First-principles data

* ordered Rb₀.₇₅Li₀.₂₅Br (P4/nmm): the Bethe-Salpeter equation for an X-ray absorption spectrum (on r2SCAN's bands) BSE absorption cross-section at the first Li K-edge peak 15.3 Mb